{"formula": "LaFeSi", "sg": "P4/nmm, tetragonal", "case": "uniaxial [001] strain of -4.5%, laterally clamped", "xc": "r2SCAN meta-GGA", "N(E) within ~0.2 eV of EF [states/eV per atom]": 0.875, "strain energy [meV per atom]": 7.044, "uniaxial stress (+ tensile, − compressive) [GPa]": -2.818}
{"formula": "YSc2AlN4", "sg": "P2/m, monoclinic", "xc": "r²SCAN+rVV10", "bulk modulus K [GPa]": 205}